Computed values

Within r2SCAN+rVV10, a C atom (in C8H11O2Si; bonded to H and 2 C; one of 5 alike) of the adsorbed product of the step O-H* + SiPh(OMe)3 → O-SiPh(OMe)2* + MeOH on SiO2(101) (α-cristobalite, single SiOH: 4.9 nm⁻²) (coverage 0.61 × 10¹⁴ cm⁻²) (remark: the product may have lower forms) is found to have a bond length C-H of 1.08 Å, a bond length C-C of 1.39 Å and a height above the adsorbate-free surface's top heavy atom of 4.5 Å.